{"formula": "orthorhombic AcAlBaO4", "sg": "P2_12_12_1", "case": "temperature: 600", "xc": "Boltzmann equation in PET-MAD, on a structure that the potential relaxed and DFT didn't", "MLIP-BTE fraction of phonon thermal conductivity arising from intermode tunneling at 600 K [%]": 42.41, "four-phonon scattering fraction for heat-carrying phonons at 600 K (BTE, MLIP) [%]": 8.6, "phonon mean-free-path at a normalised accumulated thermal conductivity of 0.5 at 600 K (Peierls–Boltzmann equation, ML interatomic potential) [nm]": 8.7, "lattice thermal conductivity along the a axis at 600 K from the Boltzmann transport equation with a machine learning interatomic potential [W m-1 K-1]": 1.31, "lattice contribution to the thermal conductivity along b at 600 K (Boltzmann transport, ML interatomic potential) [W m-1 K-1]": 1.20, "κ_L along c at 600 K (MLIP-BTE) [W m-1 K-1]": 1.10}